First-principles data

As2InNi7 (I4/mmm, no. 139) by r2SCAN+rVV10 => bulk modulus 177 GPa
Y3SbO7 (Cmcm) by Boltzmann equation in r2SCAN => Wigner coherence term as a fraction of the total lattice thermal conductivity at 300 K (r2SCAN, Boltzmann transport) 27.00 %, highest-to-lowest directional ratio of lattice thermal conductivity κ_l at 300 K obtained by solving the BTE with r2SCAN force constants 1.70, minimum principal component of κ_ph(300 K) from the BTE at the r²SCAN level 1.83 W/m·K, mean fractional phonon linewidth at T = 300 K from r²SCAN Boltzmann transport calculations 7.60 %, average lattice thermal conductivity at 300 K (r2SCAN) 2.3 W/m·K
CuNiSc(010) slab (Cmcm, no. 63), without spin polarization by DFT-r2SCAN => vacuum work function 2.66 eV
Ge8Pd21 (I41/a, no. 88) by Meep, on r2SCAN => wire-grid polarisation extinction ratio for 248 nm light 22.2 dB, TM transmittance of the wire-grid polarizer at 248 nm 44 %
CuInTeS (Cc) by DFT-HSE06 => cell volume per atom 25.7 Å^3/atom
manganese gallate (Imma, no. 74) by DFT-HSE06 => calculated minimum direct energy gap 1.33 eV
Bi3Cl4NdO4 (Pmm2, no. 25) by DFT-HSE06 (remark: 4f levels left out) => calculated VBM–CBM gap 3.68 eV
Al2BeN4Si (Pc, no. 7), temperature: 300 by DFT-r2SCAN => phonon thermal conductivity along the c axis at 300 K from r2SCAN Boltzmann transport calculations 121.00 W/m·K
CsF6FeMn (Imma, no. 74) by r2SCAN+U => G 26 GPa, Young's modulus E 66 GPa
AsGe3P2 (C2/m, no. 12) by r2SCAN+rVV10 => formation energy from the elements -0.03 eV/atom
F6OYb4 (P42/nmc, no. 137) by DFT-r2SCAN (remark: the magnetic order is undecided) => magnetic moment 0.00 μB per atom
Ho2Se2Te (Fddd, no. 70), temperature: 300 by DFT-HSE06 => κ_L,c (300 K, BTE, HSE06) 2.19 W/m·K
Ga3La2Pd (Pmc21, no. 26) by r2SCAN+rVV10 => calculated density 7.43 g/cc, energy above the lowest-energy combination of other phases 50 meV atom⁻¹, energy of cohesion 4.47 eV/atom, N(E_F) 0.60 per eV per atom
Nb3Te (Pm-3n), (321) surface by DFT-r2SCAN => surface energy γ 1.76 J/m²
Ag2GeS3TeZn(010) slab (Cm, no. 8) by DFT-r2SCAN => surface energy γ 0.38 J/m²
monoclinic lithium metatitanate by DFT-HSE06 => magnetic moment 0.00 μB per atom
anti-Ruddlesden–Popper As2Ba4O (I4/mmm, no. 139) by DFT-r2SCAN => cell volume per atom 33.0 Å^3/atom
HfSnTe4 (Cmc21, no. 36) by AMSET without the carriers' screening of phonons (r2SCAN's bands fitted to HSE06's, with spin-orbit coupling) => AMSET-calculated hole mobility μ_h at 600 K 67 cm²/Vs, AMSET-calculated p-type power factor maximized over carrier concentration at 600 K 10.7 μW/(cm K²), AMSET thermopower at 600 K for 10¹⁹ cm⁻³ hole doping 264 μV K⁻¹, peak p-type ZT at 600 K with an assumed lattice thermal conductivity 0.44, μ_h (AMSET, 600 K, second-best axis) 64 cm²/Vs, inverse hole lifetime due to polar phonons in the impurity-free crystal at 600 K 63.0 per ps
crednerite (CuMnO2) by Boltzmann equation in r2SCAN (remark: without scattering by spins) => highest-to-lowest directional ratio of lattice thermal conductivity κ_l at 300 K obtained by solving the BTE with r2SCAN force constants 3.17, r2SCAN phonon thermal conductivity κ_ph in the direction of poorest heat conduction at 300 K 9.50 W/m·K, average lattice thermal conductivity at 300 K from the Boltzmann transport equation with r2SCAN 21.64 W/m·K
ordered Mg0.125Cd0.875O (P3m1, no. 156) by DFT-r2SCAN => lattice contribution to the thermal conductivity along a at 300 K (Boltzmann transport, r2SCAN functional) 5.71 W/m·K, κ_ph(300 K) parallel to b from the Peierls–Boltzmann equation at the r²SCAN level 5.71 W/m·K, phonon thermal conductivity along the c axis at 300 K from r2SCAN Boltzmann transport calculations 7.92 W/m·K, phonon mean free path at 50% cumulative lattice thermal conductivity at 300 K (BTE, r2SCAN) 32.0 nm, direction-averaged phonon thermal conductivity of the isotopically pure crystal at 300 K from the Boltzmann transport equation with r2SCAN 6.62 W/m·K, relative weight of four-phonon processes in the scattering of heat-conducting phonons at 300 K (r2SCAN Boltzmann transport) 17.0 %
BaSrMgAs2 (Cmc21), temperature: 300, mass of: Sr, mass: 40.1 by Boltzmann equation in r2SCAN+rVV10, with Sr's mass set to 40.1 => share of κ_lat due to interband phonon tunnelling at 300 K (r2SCAN, Boltzmann equation, mass substitution on one element) 3.05 %, four-phonon scattering fraction for heat-carrying modes at 300 K from the Boltzmann transport equation with r2SCAN and an altered atomic mass for one element 5.1 %, phonon mean free path at 50% cumulative lattice thermal conductivity at 300 K (BTE, r2SCAN, one element's mass changed) 30.5 nm, lattice thermal conductivity along the a axis at 300 K from the Boltzmann transport equation in r2SCAN with the atomic mass of one element changed 3.41 W/m·K, κ_l,b (300 K, BTE, r2SCAN, mass substitution on one element) 1.80 W/m·K, phonon thermal conductivity in the c direction at 300 K from the BTE with r2SCAN force constants and one element assigned a different mass 2.41 W/m·K
calcium metasilicate (Pbca, no. 61) by HSE06 with spin-orbit coupling => calculated VBM–CBM gap 6.56 eV
hexagonal gallium telluride by HSE06 with spin-orbit coupling where it matters, averaged at 300 K, over all directions => avg. m_h* at the HSE06 level 0.28 m_0; vs lab value: GaTe (monoclinic, C2/m): hole mass = 1.34 m_e
Cu5La5Ni2 (C2/m, no. 12) by DFT-r2SCAN => width of the energy window where the principal components of Re ε differ in sign 0.00 eV, C* (CIE L*C*h) 4, CIELAB L* 79.5, colour coordinate a* 0.00, CIE 1976 colour parameter b* 4, lowest plasma energy E_p over electric-field directions 2.45 eV
Cu2NiO5Si (C2/m, no. 12) by r2SCAN+U => MFP above which phonons contribute half of κ_L at 300 K from the Boltzmann transport equation with r²SCAN+U 75.3 nm, r2SCAN+U BTE 4ph share of heat-carrying phonon scattering at T = 300 K 9.0 %
TmAgTe2 (P3m1) by DFT-HSE06 (remark: 4f levels left out) => calculated VBM–CBM gap 1.79 eV
As3Se2 (R-3m) by linear response in PBEsol => electron-phonon coupling parameter λ_el-ph 0.60
B2CaLaPt8 (P6/mmm, no. 191) by DFT-r2SCAN => bulk modulus 190 GPa
Cs2Au4Cd5 (Fmmm), (010) surface by DFT-r2SCAN => surface energy γ 0.33 J/m²
rock-salt SnSb (Fm-3m), (210) surface by DFT-r2SCAN => surface energy γ 0.45 J/m²
BrMnO2Sr (Cmcm, no. 63) by r2SCAN+U (remark: without scattering by spins) => κ_ph,a (300 K, r2SCAN+U BTE) 3.43 W/m·K, r2SCAN+U phonon thermal conductivity in the b direction at 300 K from the Boltzmann transport equation 1.31 W/m·K, lattice thermal conductivity along the c axis at 300 K (BTE, r2SCAN+U) 8.42 W/m·K, lattice thermal conductivity along the most conductive direction at 300 K (BTE, r2SCAN+U) 8.42 W/m·K, r2SCAN+U BTE mean phonon thermal conductivity at 300 K neglecting phonon-isotope scattering 4.41 W/m·K
Cu8LiSc3 (R3m, no. 160) by DFT-r2SCAN => cell volume per atom 14.3 Å^3/atom